According to r2SCAN, Pt$_2$RhIn intermetallic [I4/mmm, No. 139] has an electric field gradient V$_{zz}$ at Pt of 7.88 ×10²¹ V/m², a Pt quadrupolar asymmetry parameter η$_Q$ of 0.00, an electric field gradient V$_{zz}$ at Rh of -1.15 ×10²¹ V/m² and an electric field gradient V$_{zz}$ at In of 0.01 ×10²¹ V/m².
At the r2SCAN level, YPt4Cu [F-43m] shows an electric field gradient V$_{zz}$ at Pt of -19.8 ×10²¹ V/m² and a Pt quadrupolar asymmetry parameter η$_Q$ of 0.00.
According to r2SCAN, Fe3Ga2 [C2/m] has an electric field gradient V$_{zz}$ at Ga of 4.52 ×10²¹ V/m², a Ga quadrupolar asymmetry parameter η$_Q$ of 0.17, an absolute value of the nuclear quadrupole coupling constant of gallium of 18.7 MHz and a highest nuclear quadrupole resonance frequency of gallium of 9.39 MHz.
At the r2SCAN level, Fe$_2$CoPt intermetallic [P4/mmm, No. 123] shows an electric field gradient V$_{zz}$ at Co of 0.51 ×10²¹ V/m², an absolute value of the nuclear quadrupole coupling constant of cobalt of 5.15 MHz and a highest nuclear quadrupole resonance frequency of cobalt of 1.10 MHz.
At the r2SCAN level, the cesium sodium mercury fluoride CsNa$_4$Hg$_3$F$_{12}$ [Im$\bar{3}$, No. 204] shows an electric field gradient V$_{zz}$ at Hg of 44.3 ×10²¹ V/m².
At the r2SCAN level, MoNi$_2$Pt$_2$ intermetallic [C2/m, No. 12] shows an electric field gradient V$_{zz}$ at Pt of -7.83 ×10²¹ V/m² and a Pt quadrupolar asymmetry parameter η$_Q$ of 0.43.
According to r2SCAN, the strontium palladium platinum silicide SrPdPt$_2$Si$_2$ [P$\bar{3}$m1, No. 164] has an electric field gradient V$_{zz}$ at Pt of 5.57 ×10²¹ V/m² and a Pt quadrupolar asymmetry parameter η$_Q$ of 0.00.
At the r2SCAN level, Na3OsO5 [P3121] shows an electric field gradient V$_{zz}$ at Os of 54.2 ×10²¹ V/m², an Os quadrupolar asymmetry parameter η$_Q$ of 0.87, an absolute value of the nuclear quadrupole coupling constant of osmium of 1128 MHz and a highest nuclear quadrupole resonance frequency of osmium of 631 MHz.
At the r2SCAN+rVV10 level, RbHg$_2$Se$_2$I [Cmcm, No. 63] shows an electric field gradient V$_{zz}$ at Hg of -64.5 ×10²¹ V/m² and a Hg quadrupolar asymmetry parameter η$_Q$ of 0.13.
According to r2SCAN, Mg4Pt2Au [R-3m] has an electric field gradient V$_{zz}$ at Au of 2.19 ×10²¹ V/m², an Au quadrupolar asymmetry parameter η$_Q$ of 0.00, an absolute value of the nuclear quadrupole coupling constant of gold of 28.9 MHz and a highest nuclear quadrupole resonance frequency of gold of 14.5 MHz.
At the r2SCAN+rVV10 level, the strontium nickel silicide Sr$_2$NiSi [R3m, No. 160] shows an electric field gradient V$_{zz}$ at Ni of 3.50 ×10²¹ V/m², a Ni quadrupolar asymmetry parameter η$_Q$ of 0.02, an absolute value of the nuclear quadrupole coupling constant of nickel of 13.7 MHz, a highest nuclear quadrupole resonance frequency of nickel of 6.85 MHz, an electric field gradient V$_{zz}$ at Si of 1.60 ×10²¹ V/m² and a Si quadrupolar asymmetry parameter η$_Q$ of 0.07.
At the r2SCAN level, BaSrGa intermetallic [C2/m, No. 12] shows an electric field gradient V$_{zz}$ at Ba of 6.54 ×10²¹ V/m², a Ba quadrupolar asymmetry parameter η$_Q$ of 0.67, an absolute value of the nuclear quadrupole coupling constant of barium of 37.3 MHz, a highest nuclear quadrupole resonance frequency of barium of 20.0 MHz, an electric field gradient V$_{zz}$ at Sr of -1.40 ×10²¹ V/m² and a Sr quadrupolar asymmetry parameter η$_Q$ of 0.51.